With HSE06, we obtain for ordered Zr$_{0.25}$Ti$_{0.75}$S$_2$ in R$\bar{3}$m (at 6 GPa) a volume of 18.6 Å³ per atom. With PET-MAD-S 1.6 (machine-learned potential), we obtain for AlGa$_5$N$_5$As in P3m1 a volume of 12.8 Å³ per atom.